compound	space group	theory	bulk modulus [GPa]
Tl3BiTe2	I4/mmm	r2SCAN+rVV10	42